Computed values

Within r2SCAN+U+rVV10, (NH4)2VOF4 (Pna2_1, #33) is found to have an abs(CQ) for O of 0.692 MHz and a highest NQR transition frequency for O of 0.201 MHz.
Within r2SCAN, LaGaF6 (R-3m, #166) is found to have an abs(CQ) for Ga of 8.90 MHz, a highest NQR transition frequency for Ga of 4.45 MHz, a principal component of the electric field gradient at the fluorine site of -7.94 ×10²¹ V/m² and a ηQ(F) of 0.99.
Within r2SCAN, SrBiO(BO3) (C2/m, #12) is found to have an abs(CQ) for Bi of 882 MHz, a highest NQR transition frequency for Bi of 145 MHz, a principal component of the electric field gradient at the boron site of 3.13 ×10²¹ V/m², a ηQ(B) of 0.06, an abs(CQ) for B of 3.07 MHz and a highest NQR transition frequency for B of 1.53 MHz.
Within r2SCAN, Ru2Sb2O7 (Fd-3m, #227) is found to have an abs(CQ) for Sb of 84.3 MHz and a highest NQR transition frequency for Sb of 25.3 MHz.
Within r2SCAN, PbSbO2Br (Cmcm, #63) is found to have an abs(CQ) for Br of 26.0 MHz and a highest NQR transition frequency for Br of 13.7 MHz.
Within r2SCAN, ordered Ba0.5Sr0.5MgGe (P4mm, #99) is found to have an abs(CQ) for Sr of 28.0 MHz, a highest NQR transition frequency for Sr of 4.67 MHz, a principal component of the electric field gradient at the magnesium site of -0.16 ×10²¹ V/m², a ηQ(Mg) of 0.89, an abs(CQ) for Mg of 0.752 MHz and a highest NQR transition frequency for Mg of 0.203 MHz.
Within r2SCAN, InAlO3 (R-3, #148) is found to have an abs(CQ) for Al of 1.79 MHz, a highest NQR transition frequency for Al of 0.536 MHz, a principal component of the electric field gradient at the oxygen site of -3.84 ×10²¹ V/m², a ηQ(O) of 0.79, an abs(CQ) for O of 2.38 MHz and a highest NQR transition frequency for O of 0.651 MHz.
Within r2SCAN+U, Ba2PuZrO6 (Fm-3m, #225) is found to have an abs(CQ) for Zr of 5.14 MHz, a highest NQR transition frequency for Zr of 1.54 MHz, a principal component of the electric field gradient at the oxygen site of -1.15 ×10²¹ V/m², a ηQ(O) of 0.43, an abs(CQ) for O of 0.711 MHz and a highest NQR transition frequency for O of 0.206 MHz.
C13H13Cl4N2OSb (P-1, #2) was studied in r2SCAN+rVV10, where its abs(CQ) for O equals 10.6 MHz and its highest NQR transition frequency for O equals 2.89 MHz.
CaLa3Co (C2/m) was studied in r2SCAN, where its abs(CQ) for Co equals 105 MHz and its highest NQR transition frequency for Co equals 21.5 MHz.
Within r2SCAN, SrIrPdIn2 (P4/nmm, #129) is found to have an abs(CQ) for Pd of 89.8 MHz and a highest NQR transition frequency for Pd of 26.9 MHz.
Sc2Ru3Ga (R-3m, #166) was studied in r2SCAN, where its abs(CQ) for Ru equals 82.1 MHz, its highest NQR transition frequency for Ru equals 22.8 MHz, its principal component of the electric field gradient at the gallium site equals -8.76 ×10²¹ V/m², its ηQ(Ga) equals 0.00, its abs(CQ) for Ga equals 36.2 MHz and its highest NQR transition frequency for Ga equals 18.1 MHz.
Within r2SCAN, Sr2Mg(BO3)2 (R-3m, #166) is found to have an abs(CQ) for Mg of 1.02 MHz, a highest NQR transition frequency for Mg of 0.305 MHz, a principal component of the electric field gradient at the boron site of 2.74 ×10²¹ V/m², a ηQ(B) of 0.00, an abs(CQ) for B of 2.69 MHz and a highest NQR transition frequency for B of 1.34 MHz.
Within r2SCAN+rVV10, Cs2RbBAs2 (C2/c, #15) is found to have an abs(CQ) for Rb of 6.85 MHz, a highest NQR transition frequency for Rb of 3.65 MHz, a principal component of the electric field gradient at the boron site of -2.59 ×10²¹ V/m², a ηQ(B) of 0.02, an abs(CQ) for B of 2.54 MHz and a highest NQR transition frequency for B of 1.27 MHz.
LaMgCu2Si2 (P-3m1, #164) was studied in r2SCAN, where its abs(CQ) for Mg equals 0.400 MHz, its highest NQR transition frequency for Mg equals 0.120 MHz, its principal component of the electric field gradient at the copper site equals 2.62 ×10²¹ V/m², its ηQ(Cu) equals 0.00, its abs(CQ) for Cu equals 13.9 MHz and its highest NQR transition frequency for Cu equals 6.96 MHz.
Cs2USBr5 (I4mm) was studied in r2SCAN+U, where its abs(CQ) for S equals 1.75 MHz and its highest NQR transition frequency for S equals 0.877 MHz.
NiPdSi2 (P2_1/m, #11) was studied in r2SCAN, where its abs(CQ) for Pd equals 66.0 MHz and its highest NQR transition frequency for Pd equals 19.2 MHz.
CaNi4Ga (Cmmm, #65) was studied in r2SCAN, where its abs(CQ) for Ga equals 34.9 MHz and its highest NQR transition frequency for Ga equals 19.0 MHz.
Within r2SCAN, K2MoO3S (C2/m, #12) is found to have an abs(CQ) for S of 7.97 MHz and a highest NQR transition frequency for S of 4.00 MHz.
Ba2LaFeO6 (Fm-3m, #225) was studied in r2SCAN+U, where its abs(CQ) for O equals 5.57 MHz and its highest NQR transition frequency for O equals 1.67 MHz.
Ba2Sr4Ca3 (Fmmm, #69) was studied in r2SCAN, where its abs(CQ) for Sr equals 12.3 MHz and its highest NQR transition frequency for Sr equals 2.02 MHz.
CoV2Te6 (C2/m, #12) was studied in r2SCAN+rVV10, where its abs(CQ) for V equals 4.76 MHz and its highest NQR transition frequency for V equals 1.01 MHz.
CuCoF5 (C2/c, #15) was studied in r2SCAN+U, where its abs(CQ) for Co equals 213 MHz and its highest NQR transition frequency for Co equals 45.6 MHz.
BaCaSe2 (R3m) was studied in r2SCAN+rVV10, where its abs(CQ) for Ca equals 0.331 MHz and its highest NQR transition frequency for Ca equals 0.071 MHz.
Within r2SCAN, beta-Mn-type Mo3Al2C is found to have an abs(CQ) for Al of 2.81 MHz, a highest NQR transition frequency for Al of 0.842 MHz, a principal component of the electric field gradient at the carbon site of -0.86 ×10²¹ V/m² and a ηQ(C) of 0.00.
Within r2SCAN+rVV10, C6H12Cl2CuN4O4 (P2_1/c, #14) is found to have an abs(CQ) for Cl of 3.74 MHz and a highest NQR transition frequency for Cl of 1.95 MHz.
GaNbO4 (I-4) was studied in r2SCAN+rVV10, where its abs(CQ) for Nb equals 4.00 MHz, its highest NQR transition frequency for Nb equals 0.666 MHz, its principal component of the electric field gradient at the oxygen site equals 5.93 ×10²¹ V/m², its ηQ(O) equals 0.09, its abs(CQ) for O equals 3.67 MHz and its highest NQR transition frequency for O equals 1.10 MHz.
NbRuPd (C2/m, #12) was studied in r2SCAN, where its abs(CQ) for Ru equals 98.9 MHz and its highest NQR transition frequency for Ru equals 29.6 MHz.
Within r2SCAN, CaCuScTe2S (Cmcm, #63) is found to have an abs(CQ) for Cu of 7.00 MHz, a highest NQR transition frequency for Cu of 3.54 MHz, a principal component of the electric field gradient at the scandium site of -0.64 ×10²¹ V/m², a ηQ(Sc) of 0.58, an abs(CQ) for Sc of 3.39 MHz and a highest NQR transition frequency for Sc of 0.700 MHz.
Na2LiAsSe4 (I-4, #82) was studied in r2SCAN+rVV10, where its abs(CQ) for As equals 2.84 MHz, its highest NQR transition frequency for As equals 1.42 MHz, its principal component of the electric field gradient at the selenium site equals 51.5 ×10²¹ V/m² and its ηQ(Se) equals 0.01.
MoGa12Al6 (R-3, #148) was studied in r2SCAN, where its abs(CQ) for Al equals 6.97 MHz and its highest NQR transition frequency for Al equals 2.09 MHz.
GdSbBr6 (C2, #5) was studied in r2SCAN+rVV10, where its abs(CQ) for Sb equals 5.84 MHz and its highest NQR transition frequency for Sb equals 1.69 MHz.